First-principles data

Formula & Symmetry & Method & Remark & Result \\
\hline
CoZr4P & P4/mcc & PBE & - & formation enthalpy -0.6 eV per atom \\
ZrSn2S6 & P-3m1 & r2SCAN+D3(BJ) & doubtful & volume per atom 23 Å3/atom \\